DFT results

crystal; method; Ta-C distance (reacting bond in the first reactant) [Å]; Ta-C Mayer bond order (reacting bond in the first reactant); Hirshfeld charge on the Ta in the first reactant [e]; H-N distance (reacting bond in the second reactant) [Å]; H-N Mayer bond order (reacting bond in the second reactant)
Ta(CH3)3Cl2 + N2H4 → Ta(NH2NH)(CH3)2Cl2 + CH4 (gas-phase protonolysis); ωB97X-D3(BJ); 2.14; 1.10; 0.68; 1.02; 0.99